MPB, on r2SCAN with the gap of HSE06 predicts that OsB4 in P42/nmc has a smallest centre-to-centre separation of a waveguide pair at λ = 1550 nm of 988 nm. MPB, on r2SCAN+rVV10 with the gap of HSE06 gives BeWN2 in #186 a smallest centre-to-centre separation of a waveguide pair at λ = 1550 nm of 1035 nm.